When trigonal C₃Ge₅ (P3m1, #156) is calculated with DFT (r2SCAN), the D(E) averaged from about 0.2 eV below to about 0.2 eV above EF is 0.312 states/eV per atom.
We ran DFT (PBE) on orthorhombic Al₃AsP₂ (Pmm2, #25) (remark: without LO-TO splitting) and found that its highest Γ-point phonon frequency is 439 1/cm.
When cubic Ba₂O₆SbV (Fm3̄m, #225) is calculated with LAK, the D(E) averaged from about 0.2 eV below to about 0.2 eV above EF is 0.531 states/eV per atom, the spin polarisation near the Fermi level is 100 % and the maximum atom-resolved spin moment is 1.874 μ_B.
When TiSn3S8 (R-3m) (+2.25% biaxial strain in the (0001) plane) is calculated with DFT (LDA), the calculated bandgap energy is 0.33 eV.
We ran PW91 on tetragonal Ba₂NbO₆Ru (P4/mmm, #123) (remark: doubtful: it includes the strain energy of another functional's geometry) and found that its ΔEf is -2.56 eV/atom.
When a two-dimensional structure of S₂Sn is calculated with DFT (PBE), the IP is 6.82 eV.
We ran DFT (r2SCAN) on orthorhombic AgBr₃Cl₃Cs₂In (Cmcm, #63) and found that its ΔEf is -1.56 eV/atom.
We ran PET-OMAD-S (machine-learned potential) on rhombohedral BiCa₄Li₂Pb (R3̄m, #166) and found that its GH is 18.07 GPa, its E_VRH is 44.74 GPa, its elastic stiffness c11 is 57.58 GPa, its elastic stiffness c12 is 16.05 GPa, its elastic stiffness c13 is 11.22 GPa and its elastic stiffness c33 is 64.05 GPa.
When hexagonal AgPt (P6̄m2, #187) is calculated with DFT (r2SCAN), the D(E) averaged from about 0.2 eV below to about 0.2 eV above EF is 0.376 states/eV per atom and the mean Fermi speed is 9.109 10⁵ m/s.
We ran PET-OMAD-S (machine-learned potential) on orthorhombic C₂GeSi₅ (Pmm2, #25) (-0.5% (001) biaxial strain) and found that its strain energy is 0.342 meV atom⁻¹ and its average in-plane stress (σxx + σyy)/2 (tensile > 0) is -0.776 GPa.
We ran DFT (r2SCAN) on monoclinic MnO₃Si (C2/c, #15) and found that its maximum atom-resolved spin moment is 4.570 μ_B.
When Mg4Se3S (Pm-3m) is calculated with DFT (PBE), the average volume per atom is 20.1 Å3/atom.